Task: estimate the r²SCAN result for KCaZnF₆ (Imma, no. 74).
Answer: electron effective mass 8.10 m_e

Task: estimate the r2SCAN+rVV10 result for C₁₁H₁₁FN₂OS (P1̄, no. 2).
Answer: electron effective mass 4.70 m_e

Q: What does r2SCAN+rVV10 give for Cs₃NaU₃S₈ (R3̄m, no. 166)?
A: The electron effective mass is 4.20 m_e.

Q: What does r2SCAN+rVV10 give for KTlTcBr6 (P-31c)?
A: The electron effective mass is 7.80 m_e.

Task: estimate the r2SCAN+rVV10 result for C₄₀H₂₄N₂Ni₂O₁₀ (P1̄, no. 2).
Answer: electron effective mass 28.00 m_e

Task: estimate the r²SCAN result for Al2TeS4 (I4/m).
Answer: electron effective mass 0.99 m_e

Task: estimate the r2SCAN+U result for Rb2CdNiF6 (Fm-3m).
Answer: electron effective mass 0.50 m_e

Q: What does r2SCAN+rVV10 give for C10H11Br3N4NiO (P-1)?
A: The electron effective mass is 5.10 m_e.